We ran TASK on the calcium niobium oxide CaNb3O6 (space group Immm) and found that its calculated TASK band gap indirectness (E_dir − Eg) is 0.03 eV.
We ran TASK on the rubidium tin phosphide RbSnP (space group P63mc) and found that its calculated TASK band gap indirectness (E_dir − Eg) is 0.05 eV.
We ran TASK on O6Sc2Te (space group P42/mnm) and found that its calculated TASK band gap indirectness (E_dir − Eg) is 0.00 eV.
When Mg4SSe2Te (space group R-3m) is calculated with TASK, the calculated TASK band gap indirectness (E_dir − Eg) is 1.02 eV.